Computed values

Compound	Symmetry	Theory	Calculated E_gap [eV]	measured
ordered Ge0.5Si0.5As	#62	r2SCAN+rVV10	0.26	-
NaCaTa2O4F	#188	HSE06 hybrid DFT	2.46	-
ilmenite CdSnO3	#148	HSE06+D3	2.97	band gap 3.07 eV (ilmenite)
TiMo3N4	P-6m2	HSE06 hybrid DFT	0.00	-